Simulation summary

Task: estimate the HSE06 result for H_i in a-In-Ga-O (In:Ga = 1:2) (N = 180 atoms, sample 3) (remark: a learned potential made the glass; the activation energy is too high, to judge by measurements).
Answer: long-range migration enthalpy Em from the ground-state site, q = +1 1.16 eV

Task: estimate the r2SCAN ΔSCF result for a random atom in low-density a-InGaZnO4 (ρ = 5.24 g/cm³) (non-defective) (remark: not checked against measurements; a learned potential made the glass).
Answer: In 3d XPS binding-energy shift from the element's mean in the defect-free film (16-site average) -0.04 eV, minimum ΔEB(In 3d) over 16 sites, referenced to the mean for In in the defect-free film -0.52 eV, Eb(In 3d, highest of 16 sites) − Eb(In 3d, defect-free film mean) 0.48 eV, 1σ scatter in ΔEB(In 3d) over 16 sites 0.25 eV, In 3d BE shift vs. the defect-free film's In mean (average of the 7 sites with 5 O as bonded neighbors) -0.07 eV and In 3d BE shift vs. the defect-free film's In mean (average of the 7 sites with 6 O as bonded neighbors) -0.06 eV

Q: What does PBE0-D3(BJ)//ωB97X-D3(BJ) give for the electron-attachment-induced fragmentation of vapor-phase TiCl3(NCO) into TiCl2(NCO)⁻ and neutral Cl (remark: not checked against measurements)?
A: The thermochemical threshold at 0 K is 1.81 eV.

Q: What does r2SCAN-D4/SMD//B3LYP-D4 give for the aqueous SiH(SiH3)2-H + HF2⁻ reaction (Si-H cleavage, Si cluster model) (associative pathway, 6 additional explicit waters, etchant concentration 1 mol/L) (remark: this method missed its lab check)?
A: The Gibbs free energy of association of the separated reactants into the reactant complex at 25 °C is 32.1 kJ/mol, the activation free energy from the separated reactants to the first transition state (Si–F bond formation) at 25 °C is 85.4 kJ/mol, the ΔG of the adduct intermediate with respect to the separate reactants at 25 °C is 72.3 kJ/mol, the G(TS2) − G(separated reactants) for the Si–H bond-breaking and H-transfer step at 25 °C is 79.4 kJ/mol and the G_rel of the product complex (25 °C, reference: infinitely separated reactants) is -25.5 kJ/mol.

Q: What does LAK on r2SCAN geometries give for an In atom (neighbours O at 2.08, 2.13, 2.15, 2.18 and 2.20 Å; nearest metal In at 3.25 Å; 2.57 Å from the defect) at interstitial H (charge +1; as a hydroxyl; nearest metals In at 2.6 Å, In at 2.6 Å, In at 2.7 Å, In at 3.1 Å and In at 3.3 Å) in In2O3 in the amorphous state (remark: such values missed their lab check, which had only other elements; a learned potential made the glass)?
A: The ¹¹⁵In quadrupolar coupling constant C_Q is 275 MHz and the ηQ is 0.34.

Q: What does r2SCAN+rVV10 give for a C atom (bonded to 2 O and C) of intact adsorbed EtCOOH on bare Ir(111) (coverage 0.98 per nm²)?
A: The C-O bond length (min) is 1.24 angstrom, the largest bonded C–O distance is 1.30 angstrom, the bonded C–C distance is 1.50 angstrom and the vertical position with respect to the top non-H surface atom prior to adsorption is 3.1 angstrom.

Q: What does rev-vdW-DF2//r2SCAN+rVV10 give for the reaction Br(g) → Br(surface) on Al(111) surface carrying 14.5 adsorbed bromine atoms per nm², with no termination before adsorption (cell area 0.83 nm²) (remark: r2SCAN+rVV10 missed its lab check; a rebuilt layer, which a real surface needn't reach)?
A: The mean ΔE_rxn from zero up to this coverage is -2.94 eV.

Q: What does CCSD(T)//PBE0-D3(BJ) give for the gas-phase reaction InH2(NH2) → InH2 + NH2 (remark: not checked against measurements)?
A: The BDE at 298 K is 325.1 kJ/mol.